Simulation summary

According to r2SCAN meta-GGA, Ag4BrF3 (Cmmm) has a real permittivity ε′ at 633 nm of 5.7 and a dielectric loss factor ε″ at 633 nm wavelength of 0.26.
According to r2SCAN meta-GGA, Ba3Pd3Ga8 (Immm, no. 71) has a real permittivity ε′ at 633 nm of -0.78 and a dielectric loss factor ε″ at 633 nm wavelength of 24.
According to r2SCAN meta-GGA, Sr4MgIn2 (R-3m) has a real permittivity ε′ at 633 nm of 0.60 and a dielectric loss factor ε″ at 633 nm wavelength of 14.
According to r2SCAN meta-GGA, V12MoGe3 (Pmmm) has a real permittivity ε′ at 633 nm of -3.6 and a dielectric loss factor ε″ at 633 nm wavelength of 28.
According to r2SCAN meta-GGA, Y2Zn4Ga3Al (P-4m2, no. 115) has a real permittivity ε′ at 633 nm of 2.6 and a dielectric loss factor ε″ at 633 nm wavelength of 24.
At the r2SCAN meta-GGA level, Au3Sn2 (P-3m1) shows a real permittivity ε′ at 633 nm of -21 and a dielectric loss factor ε″ at 633 nm wavelength of 26.
At the r2SCAN meta-GGA level, V6RhAu (Pm-3) shows a real permittivity ε′ at 633 nm of -9.3 and a dielectric loss factor ε″ at 633 nm wavelength of 38.
According to r2SCAN meta-GGA, Ta5W (P4/mmm, no. 123) has a real permittivity ε′ at 633 nm of -0.74 and a dielectric loss factor ε″ at 633 nm wavelength of 12.
According to r2SCAN meta-GGA, Ru2Si (Pnma, no. 62) has a real permittivity ε′ at 633 nm of -0.21 and a dielectric loss factor ε″ at 633 nm wavelength of 33.
According to r2SCAN meta-GGA, SrPd4CuIn2 (R-3m) has a real permittivity ε′ at 633 nm of -7.8 and a dielectric loss factor ε″ at 633 nm wavelength of 10.
According to r2SCAN meta-GGA, Ti3TaRh2 (P4/mmm, no. 123) has a real permittivity ε′ at 633 nm of -0.83 and a dielectric loss factor ε″ at 633 nm wavelength of 18.
According to r2SCAN meta-GGA, VNiIr6 (Fmmm) has a real permittivity ε′ at 633 nm of -22 and a dielectric loss factor ε″ at 633 nm wavelength of 47.
According to r2SCAN meta-GGA, YbBe13 (Fm-3c, no. 226) has a real permittivity ε′ at 633 nm of -1.1 and a dielectric loss factor ε″ at 633 nm wavelength of 21.
According to r2SCAN meta-GGA, TbRu2P2 (I4/mmm, no. 139) has a real permittivity ε′ at 633 nm of 5.0 and a dielectric loss factor ε″ at 633 nm wavelength of 14.
According to r2SCAN meta-GGA, LaAu4Al (Cmmm) has a real permittivity ε′ at 633 nm of -9.6 and a dielectric loss factor ε″ at 633 nm wavelength of 11.
According to r2SCAN meta-GGA, BaCu3Ga2 (Cmcm) has a real permittivity ε′ at 633 nm of -4.3 and a dielectric loss factor ε″ at 633 nm wavelength of 17.
At the r2SCAN meta-GGA level, Sc2Co3Al9 (Cmcm, no. 63) shows a real permittivity ε′ at 633 nm of 10 and a dielectric loss factor ε″ at 633 nm wavelength of 24.
According to r2SCAN meta-GGA, Mg3Pd2PtZn3 (P-62m, no. 189) has a real permittivity ε′ at 633 nm of -8.4 and a dielectric loss factor ε″ at 633 nm wavelength of 9.2.
At the r2SCAN meta-GGA level, Y4PdSn3 (Pmm2, no. 25) shows a real permittivity ε′ at 633 nm of 0.33 and a dielectric loss factor ε″ at 633 nm wavelength of 13.
At the r2SCAN meta-GGA level, Ti4Ta4Mo3 (C2/m, no. 12) shows a real permittivity ε′ at 633 nm of -1.9 and a dielectric loss factor ε″ at 633 nm wavelength of 24.
According to r2SCAN meta-GGA, TaNbWMn (P4mm, no. 99) has a real permittivity ε′ at 633 nm of 2.8 and a dielectric loss factor ε″ at 633 nm wavelength of 26.
According to r2SCAN meta-GGA, Ca2Ir (I4/mcm, no. 140) has a real permittivity ε′ at 633 nm of 0.13 and a dielectric loss factor ε″ at 633 nm wavelength of 11.
According to r2SCAN meta-GGA, Cu5Al3 (Cmmm) has a real permittivity ε′ at 633 nm of 3.6 and a dielectric loss factor ε″ at 633 nm wavelength of 25.
According to r2SCAN meta-GGA, Ti4NbCo5 (P4/mmm) has a real permittivity ε′ at 633 nm of 12 and a dielectric loss factor ε″ at 633 nm wavelength of 20.